formula, space group, system, method, remark, result
TbBi2O4Br, "P4/mmm, no. 123", point defect V_{Tb}, r2SCAN with HSE06 band edges, further charges may be stable, "N_unpaired (excluding 4f, q = +2) 1; N_unpaired (excluding 4f, q = +1) 2; N_unpaired (excluding 4f, q = -2) 1; N_unpaired (excluding 4f, q = -3) 0.00"
(112) BaPdIn2Sn surface, "I4mm, no. 107", terminated by Sn over BaIn2, r²SCAN, -, vacuum work function 3.85 eV